Simulation summary

C15 HfW2, Y_{Hf} center, substituted fraction x = 1/8 by r2SCAN meta-GGA → ΔE_sub 1.3 eV